[r2SCAN ΔSCF on r2SCAN+rVV10 geometries] bare m-HfO2(-111) surface, Hf atom (bonded to 4 Cl, and to 2 O of the surface) of intact adsorbed HfCl4, θ = 0.76 nm⁻² (remark: its lab check passed, but had no case like this; partly dissociated, with a bond stretched by over 18%; its calibration, in a metal, may not carry over; less sure for a transition metal in a compound): core-level Hf 4f7/2 binding energy (from the vacuum level of the adsorbate-free surface, calibrated to one measured line) = 22.32 eV